First-principles data

Formula & Symmetry & Theory & V/N [A^3/atom] \\
\hline
CsRb2ThI8 & P2/m & r²SCAN+rVV10 & 44.9 \\
Sc$_8$GeAs$_5$ & I$\bar{4}$, No. 82 & DFT-r2SCAN & 19.6 \\